{"compound": "clean TiN(100)", "system": "reaction [C6H5N]H* + InCp → [C6H5N]In* + CpH (InCp = (cyclopentadienyl)indium) at a full inhibitor layer of aniline (bound by aniline → C6H6N* + ½ H2; 4.5 per nm²), less one molecule per cell,, 1.78 nm² cell", "method": "rev-vdW-DF2//r2SCAN+rVV10", "remark": "not checked against measurements", "transition-state energy (relative to the separated reactants) [eV]": 1.05, "reaction energy (from the separated reactants to the adsorbed products) [eV]": 0.29, "reaction energy (from the separated reactants to the separated products) [eV]": 0.86}